{"formula": "amorphous indium gallium zinc oxide with an atomic ratio of In:Ga:Zn = 4:1:1", "case": "O atom (bonded to 1 In, 2 Ga and 1 Zn; 3.05 Å from the defect) at an O vacancy holding one H (charge -1; as H on metal; the missing O was bonded to 2 In and 1 Ga; nearest metals In at 1.7 Å, In at 1.8 Å, In at 2.1 Å, In at 3.0 Å and In at 3.6 Å)", "xc": "r²SCAN", "remark": "such values missed their lab check; a learned potential made the glass; it may ionize in a larger cell; metals trap two of the electrons, and in HSE06 such forms are almost never as stable as charge +1", "quadrupole coupling C_Q of ¹⁷O [MHz]": 4.54, "field-gradient asymmetry η": 0.21}
{"formula": "low-density amorphous InGaZnO₄ (5.53 g/cm³)", "case": "O atom (bonded to 2 In and 1 Ga; 3.97 Å from the defect) at interstitial H (charge +1; as a hydroxyl; nearest metals Ga at 2.4 Å, In at 2.7 Å, Ga at 2.8 Å, Zn at 2.9 Å and In at 3.5 Å)", "xc": "r²SCAN", "remark": "such values missed their lab check; a learned potential made the glass", "quadrupole coupling C_Q of ¹⁷O [MHz]": 4.12, "field-gradient asymmetry η": 0.52}
{"formula": "amorphous In-Ga-Zn oxide (In:Ga:Zn = 1:3:2)", "case": "O atom (bonded to 1 In, 1 Ga and 1 Zn; 3.81 Å from the defect) at interstitial H (charge -1; as a hydroxyl; nearest metals Ga at 2.4 Å, In at 2.7 Å, In at 2.8 Å, Ga at 3.1 Å and Zn at 3.4 Å)", "xc": "LAK on r2SCAN geometries", "remark": "such values missed their lab check; a learned potential made the glass; metals trap two of the electrons, and in HSE06 such forms are almost never as stable as charge +1", "quadrupole coupling C_Q of ¹⁷O [MHz]": 4.80}
{"formula": "amorphous indium gallium zinc oxide with an atomic ratio of In:Ga:Zn = 3:1:2", "case": "O atom (bonded to 1 In, 1 Ga and 1 Zn; 2.75 Å from the defect) at an O vacancy holding one H (charge +1; as H on metal; the missing O was bonded to 2 In and 1 Ga; nearest metals Ga at 1.8 Å, In at 2.2 Å, In at 2.4 Å, Ga at 3.4 Å and Zn at 3.5 Å)", "xc": "HSE06 on r2SCAN geometries", "remark": "such values missed their lab check; a learned potential made the glass", "quadrupole coupling C_Q of ¹⁷O [MHz]": 5.37}
{"formula": "am-Ga₂O₃", "case": "O atom (bonded to 3 Ga; 2.27 Å from the defect) at an O vacancy (charge +2; the missing O was bonded to 3 Ga; nearest metals Ga at 1.7 Å, Ga at 2.0 Å, Ga at 2.0 Å, Ga at 3.0 Å and Ga at 3.5 Å)", "xc": "LAK on r2SCAN geometries", "remark": "such values missed their lab check; a learned potential made the glass; includes a lasting rearrangement of the glass", "quadrupole coupling C_Q of ¹⁷O [MHz]": 5.78}
{"formula": "amorphous In-Ga-Zn oxide (In:Ga:Zn = 2:1:2)", "case": "O atom (bonded to 1 In, 2 Ga and 1 Zn at 1.89 to 2.48 Å), defect-free, quenched sample 4", "xc": "r²SCAN", "remark": "such values missed their lab check; a learned potential made the glass; the sign means little, as η is near 1", "quadrupole coupling C_Q of ¹⁷O [MHz]": -1.59, "field-gradient asymmetry η": 0.93}
{"formula": "amorphous indium gallium zinc oxide with an atomic ratio of In:Ga:Zn = 5:1:3", "case": "O atom (bonded to 1 In, 1 Ga and 2 Zn; 3.58 Å from the defect) at an O vacancy (charge 0; the missing O was bonded to 1 Ga and 2 Zn; nearest metals Ga at 1.6 Å, Zn at 1.7 Å, Zn at 1.8 Å, In at 3.0 Å and Ga at 3.4 Å)", "xc": "r²SCAN", "remark": "such values missed their lab check; a learned potential made the glass", "quadrupole coupling C_Q of ¹⁷O [MHz]": -4.25, "field-gradient asymmetry η": 0.68}
{"formula": "In-Zn-O in the amorphous phase (In:Zn at. ratio 1:2)", "case": "O atom (bonded to 2 In and 2 Zn; 3.04 Å from the defect) at interstitial H (charge -1; as H on metal; nearest metals Zn at 1.7 Å, Zn at 1.8 Å, In at 2.1 Å, Zn at 3.1 Å and Zn at 3.7 Å)", "xc": "HSE06 on r2SCAN geometries", "remark": "such values missed their lab check; a learned potential made the glass; usually not the lowest form at this charge", "quadrupole coupling C_Q of ¹⁷O [MHz]": 3.55}
{"formula": "In-Zn-O in the amorphous phase (In:Zn at. ratio 5:1)", "case": "O atom (bonded to 3 In at 1.99 to 2.11 Å), pristine, quenched model 2", "xc": "r²SCAN", "remark": "such values missed their lab check; a learned potential made the glass", "quadrupole coupling C_Q of ¹⁷O [MHz]": 4.72, "field-gradient asymmetry η": 0.79}
{"formula": "amorphous indium gallium zinc oxide with an atomic ratio of In:Ga:Zn = 3:1:1", "case": "O atom (bonded to 3 In and 1 Zn; 3.84 Å from the defect) at an O vacancy holding one H (charge +1; as H on metal; the missing O was bonded to 1 In and 3 Zn; nearest metals In at 2.0 Å, Zn at 2.1 Å, Zn at 2.2 Å, Zn at 2.7 Å and Zn at 3.2 Å)", "xc": "HSE06 on r2SCAN geometries", "remark": "such values missed their lab check; a learned potential made the glass", "quadrupole coupling C_Q of ¹⁷O [MHz]": -3.20}
{"formula": "amorphous Ga-Zn oxide (Ga:Zn = 1:2)", "case": "O atom (of a hydroxyl; neighbours Ga at 1.89 Å (which has 4 O), Ga at 2.05 Å (5 O); H at 1.008 Å; 1.01 Å from the defect) at interstitial H (charge -1; as a hydroxyl; nearest metals Ga at 2.3 Å, Ga at 2.5 Å, Ga at 2.6 Å, Zn at 3.1 Å and Zn at 3.1 Å)", "xc": "LAK on r2SCAN geometries", "remark": "such values missed their lab check; a learned potential made the glass; metals trap two of the electrons, and in HSE06 such forms are almost never as stable as charge +1", "quadrupole coupling C_Q of ¹⁷O [MHz]": 5.42, "field-gradient asymmetry η": 0.42}
{"formula": "amorphous In-Ga-Zn oxide (In:Ga:Zn = 1:1:2)", "case": "O atom (bonded to 1 In, 1 Ga and 1 Zn; 3.86 Å from the defect) at interstitial H (charge +1; as a hydroxyl; nearest metals Ga at 2.4 Å, Zn at 2.5 Å, Ga at 3.2 Å, In at 3.3 Å and In at 3.6 Å)", "xc": "LAK on r2SCAN geometries", "remark": "such values missed their lab check; a learned potential made the glass", "quadrupole coupling C_Q of ¹⁷O [MHz]": 4.67}